DFT results

wurtzite aluminum nitride, complex of aluminum-site hafnium and aluminum-site yttrium, charge +1 / r2SCAN (remark: such values missed their lab check) / N 1s XPS binding energy shift from the pristine host (initial-state approximation, one atom 4.2 Å away from the defect center) 1.11 eV